1. IrSi (Pnma, #62), Co_Ir center: r2SCAN meta-GGA (remark: not checked against measurements) dissolution energy of Co with elemental bulk Co and Ir as reference states 0.58 eV
2. Mo₂C (Pbcn, #60), Be_Mo center, rich limits from the elemental reference phases or the onset of spontaneous vacancy formation, neglecting secondary compound phases: optB86b-vdW on r2SCAN geometries (remark: not checked against measurements) solution energy of Be under Mo-rich conditions, relative to bulk Be 1.29 eV, solution energy of Be under C-rich conditions, relative to bulk Be 1.01 eV
3. amorphous In-Zn mixed oxide with a molar In-to-Zn ratio of 1:1, In atom (with a share of the trapped electrons; neighbours O at 2.11, 2.22, 2.27 and 2.34 Å; nearest metal Zn at 2.57 Å; 1.97 Å from the defect) at an O vacancy with one H 2.0 Å away (charge -1; as H on metal; the missing O was bonded to 3 In and 1 Zn; the metals nearest to the vacant site are Zn at 1.5 Å, In at 2.0 Å, In at 2.3 Å, In at 2.8 Å and In at 3.0 Å): r2SCAN ΔSCF (remark: not checked against measurements; a learned potential made the glass; it may ionize in a larger cell; metals trap two of the electrons, and in HSE06 such forms are almost never as stable as charge +1; without the cell's charged background, about 0.2 eV higher per unit of positive charge) In 3d BE shift vs. mean In BE of the defect-free film -0.48 eV
4. a single Co adatom at a B step (with a triangular microfacet) of Zr(0001): transition-state theory on RPBE with PBEsol's prefactor (remark: the same calculation in r2SCAN+rVV10 missed its lab check on barriers; the program warned about an electronic state; functionals disagree on its spin; the slab's magnetism may be an artefact; the prefactor is assumed, and may be tenfold off) push-out rate per path for descending the step at 25 °C 2e+07 s⁻¹, push-out rate per path for descending the step at 100 °C 2.4e+08 s⁻¹, push-out rate per path for descending the step at 250 °C 4.1e+09 s⁻¹, push-out rate per path for descending the step at 400 °C 1.9e+10 s⁻¹
5. amorphous Ga-Zn mixed oxide with a molar Ga-to-Zn ratio of 1:1, O atom (neighbours Ga at 1.84 Å (which has 4 O), Zn at 1.99 Å (5 O), Zn at 2.05 Å (4 O), Zn at 2.11 Å (4 O)), no defects, quench #7, broadening = 1 eV, energy calibrated to expt. ZnO peak: LAK with a full core hole on r2SCAN geometries (remark: not checked against measurements; a learned potential made the glass) O K-edge XAS peak cross-section (1st of 3 peaks) 1.07 Mb, oxygen K-edge photoabsorption cross section at peak 2 of 3 0.63 Mb, O K-edge absorption cross section at the 3rd of 3 peaks 0.35 Mb
6. diamond-cubic Ge, vanadium interstitial, at the measured lattice, charge +1, spin 2, about Td symmetry, nucleus: Ge with 4 Ge at 2.45 to 2.51 Å and 1 V at 2.85 Å, 2.85 Å from the atom with the most spin, mean of 6 alike: DD-PBE0 on HSE06 geometries (remark: a mean over unlike nuclei or directions; the isotropic part lacks core polarization) ⁷³Ge isotropic HF parameter a 0.35 MHz, anisotropic ⁷³Ge hyperfine coupling constant b (A∥ = a + 2b) -0.92 MHz
7. 2H-WSe₂, (Re_W + V_Se) complex, 2H polytype, at the measured lattice, charge +1, atom: W with 5 Se at 2.49 to 2.53 Å and 1 Re at 3.07 Å, 2.5 Å from the defect: r2SCAN meta-GGA ground-state Bader charge of W 0.98 e, defect-induced change in the Bader charge on tungsten -0.10 e
8. amorphous In-Ga oxide (In:Ga = 1:5), Ga atom (bonded to 5 O at 1.87 to 1.96 Å), defect-free, quenched sample 3: r2SCAN meta-GGA (remark: such values missed their lab check; a learned potential made the glass) C_Q(⁷¹Ga) -17.1 MHz, EFG asymmetry parameter η 0.80
9. α-cristobalite SiO₂(101) surface with 4.9 single silanol groups/nm², reaction O-H* + SiH3(NsBu2) → O-SiH2(NsBu2)* + H2 (first ligand exchange; NsBu2 = di-sec-butylamido), 1.63 nm² surface cell: transition-state theory on rev-vdW-DF2//r2SCAN+rVV10 (remark: r2SCAN+rVV10 missed its lab check on barriers) decadic logarithm of the unimolecular rate constant (s⁻¹) for reaction of the adsorbed complex at 100 °C -6.0, decadic logarithm of the unimolecular rate constant (s⁻¹) for reaction of the adsorbed complex at 200 °C -2.2, decadic logarithm of the unimolecular rate constant (s⁻¹) for reaction of the adsorbed complex at 300 °C 0.3, decadic logarithm of the unimolecular rate constant (s⁻¹) for reaction of the adsorbed complex at 400 °C 2.0
10. clean (110) surface of molybdenum, Cl atom (in Cl3OW; bonded to W, and to 3 Mo of the surface) of reacted WOCl4 (split into Cl3OW (on Mo) and Cl (on Mo)), adsorbed at an areal density of 0.89/nm²: r2SCAN on r2SCAN+rVV10 geometries (remark: other products may be lower) ground-state Bader charge of Cl -0.63 e, Bader charge of Cl with the core hole (hole charge included) -0.12 e, Bader electrons gained by the adsorbate upon core-hole creation (overestimates the charge transfer) 0.62
11. reactant complex of the gas-phase protolysis Pt(CH3)CpCl2 + HCl → PtCpCl3 + CH4, S = 0: r2SCAN-D4//ωB97X-D3(BJ) (remark: not checked against measurements) H − H(separated reactants) at 298 K -34.5 kJ/mol
12. gaseous W(CO)5(NMe3), name: pentacarbonyl(trimethylamine)tungsten: ωB97X-D3(BJ) ∠(C–W–N)_max 178 degrees
13. otherwise hydrogen-covered silicon (110) face, band of the Si-H stretch of SiH bonded to three Si (2 modes per cell) beside the reacting site before the step Ge2H6(g) → GeH3* + GeH3* (at two bonded surface atoms (bare Ge and bare Ge)), 1.3 nm² supercell: rev-vdW-DF2 harmonic vibrational frequency (intensity-weighted average) 2063 cm⁻¹
14. amorphous Al₂O₃/amorphous InGa₃Zn₂O₈ heterostructure, O vacancy (charge 0; 6.5 Å into the amorphous InGa3Zn2O8 from the interface; nearest its centre are Zn at 1.5 Å, Ga at 1.6 Å and O at 2.3 Å) in a stack: PBEsol on HSE06 geometries (remark: atoms' shifts narrowly missed their lab check; one small model of the interface) initial-state Zn 2p XPS shift produced by the defect at a single atomic site 1.5 Å from its center 0.53 eV, initial-state Ga 2p XPS shift produced by the defect at a single atomic site 1.6 Å from its center 0.30 eV, initial-state O 1s XPS shift produced by the defect at a single atomic site 2.3 Å from its center 0.27 eV, initial-state In 3d XPS shift produced by the defect at a single atomic site 2.3 Å from its center 0.29 eV, initial-state O 1s XPS shift produced by the defect at a single atomic site 2.6 Å from its center 0.83 eV, initial-state O 1s XPS shift produced by the defect at a single atomic site 2.8 Å from its center 0.14 eV
15. clean (111) surface of gold, Cl atom (bonded to 3 Au of the surface) of the adsorbed product of the step SiH2Cl2 → SiH2Cl* + Cl*, adsorbed at an areal density of 0.86/nm²: PBEsol ΔSCF on r2SCAN+rVV10 geometries (remark: not checked against measurements; the real surface's full reconstruction is left out; the product may have lower forms) Cl 2p3/2 binding energy shift relative to Cl bonded to Si in gas-phase SiH₂Cl₂ (work function of the adsorbate-free surface added) -3.62 eV
16. MoSi2 (I4/mmm), Hf on Mo's site: RPBE on r2SCAN geometries (remark: not checked against measurements; may not be converged with the cell's size) dissolution energy of Hf with elemental bulk Hf and Mo as reference states 1.13 eV
17. wurtzite AlN with Sr on 25% of the cation sites and Ge on 25% of the cation sites, stress-free, one quasi-random Al24Sr12Ge12N48 cell: r2SCAN+rVV10 effective coordination number (ECN) of N 3.0, average first-shell bond length of N 1.905 Å
18. reaction SiHCl₃* → SiCl₃* + H* on Ni-terminated δ-Ni₂Si(100) (b < a < c) with 22.9 Ni per nm² preadsorbed, 1.05 nm² surface supercell: optB88-vdW//rev-vdW-DF2 (remark: the same calculation in rev-vdW-DF2 missed its lab check on clean surfaces' barriers; the saddle is mainly another motion than the bond's breaking; it binds differently on the clean surface) transition-state energy relative to that on the clean surface, both referenced to the gas phase 0.48 eV
19. interstitial zinc near the interface between amorphous HfO₂ and the underlying amorphous In₃GaZn₂O₈, 3.9 Å into the amorphous HfO2 from interface 2, bonded to 5 O at charge +2: HSE06 hybrid DFT (remark: one site in one model) total spin moment in charge state +2 0.00 Bohr magnetons, nearest-neighbor distance of the Zn atom, to O, charge state +2 1.911 Å, IAO atomic charge of Zn for the defect in charge state +2 1.53 e
20. reaction Rh(hfac)(CO)2(g) + 2 HCOOH(g) → Rh(s) + CF3CHO(g) + 7 CO(g) + 1/2 H2(g) + 3 HF(g), hfac: hexafluoroacetylacetonate: RPBE//rev-vdW-DF2 (remark: this method missed its lab check, putting depositions too far uphill) reaction energy (electronic) 4.54 eV, ΔrG at 200 °C, pi = 1 bar for every gas -2.42 eV, ΔrG at 300 °C, pi = 1 bar for every gas -3.72 eV, ΔrG at 400 °C, pi = 1 bar for every gas -5.01 eV
21. In-Y co-doped wurtzite AlN with 8.33% In and 8.33% Y on the cation sites, stress-free, single Al₄₀In₄Y₄N₄₈ special quasirandom structure, collective polarization reversal through the hexagonal-BN-like intermediate: HSE06 on r2SCAN+rVV10 geometries (remark: not checked against measurements) energy barrier for polarization reversal 260.5 meV per formula unit
22. reaction of OH⁻(aq) with the low-k SiOCH model cluster Si(CH₃)F₂-OSiH₃ that cleaves the Si–O bond, extra explicit waters: 3, etchant: 1 M, mechanism: associative: DLPNO-CCSD(T)/CBS//B3LYP-D4 plus ωB97M-V/SMD solvation (remark: this method missed its lab check; the change with temperature is unreliable) log₁₀(k_TST/s⁻¹) per bond (80 °C, [etchant] = 1 M) 4.5
23. heavily Mg-doped Si₃Ge (P-4m2) with 2.08% substitution on the Si sublattice (7.5×10²⁰ cm⁻³), ordered (non-random) alloy, ordered array of neutral dopants, site adjacent to 2 Si and 2 Ge atoms, undoped-host r2SCAN cell, site point group C2v, SOC off: LAK on r2SCAN geometries (remark: not checked against measurements; its carriers are neither clearly free nor bound) energy of the electron valley a fraction 0.33 from Γ toward Z, referenced to the CBM, undoped host 0.156 eV, change on doping in the energy of the conduction valley at 0.33 of the way from Γ to Z relative to the band edge 0.015 eV
24. amorphous indium gallium zinc oxide with an atomic ratio of In:Ga:Zn = 1:4:1, Ga atom (bonded to 5 O at 1.91 to 1.99 Å), non-defective cell, melt-quench realization 7: r2SCAN meta-GGA (remark: such values missed their lab check; a learned potential made the glass) C_Q(⁷¹Ga) 16.7 MHz, EFG asymmetry parameter η 0.52